Crystal & Symmetry & Method & Result \\
\hline
Cs3Rb2NpO6 & C2/m, No. 12 & r²SCAN & E_f -2.16 eV/atom \\
BaCa4Zn5 & P4/mmm & r²SCAN & E_f -0.20 eV/atom \\
Ge3TeSe2 & P2_1/m, No. 11 & r²SCAN+rVV10 & modulus of elasticity in shear 15.9 GPa; E-modulus 40.3 GPa; negative ratio of transverse to axial strain 0.27; calculated density 5.62 g/cm^3; inverse volume compressibility 26.7 GPa; universal anisotropic index 2.6 \\
Ca2Ag4In3 & P-3m1 & r²SCAN & interband part of Im ε(ω) at a photon energy of 3 eV 7.3; interband part of Im ε(ω) at a photon energy of 5 eV 4.2 \\